Q: What does PBE give for sodium indate in No. 166 (at 5 GPa)?
A: The change in volume is -4.927 %.

Task: estimate the LDA result for ordered AlP₀.₅As₀.₅ in No. 160.
Answer: hole mass (harmonic mean over directions) 0.276 m_e

Task: estimate the PET-OMAD-S (machine-learned potential) result for ordered Hf₁.₅Zr₀.₅N in No. 38 (-3% biaxial strain in the (001) plane, other dimensions held).
Answer: energy relative to the unstrained cell 42.20 meV/atom and mean in-plane stress, positive in tension -15.67 GPa

Task: estimate the PET-OMat-S (machine-learned potential) result for FeCo₄Ni₃ in No. 115.
Answer: lowest optical phonon at the zone centre (negative if imaginary) 157.1 cm⁻¹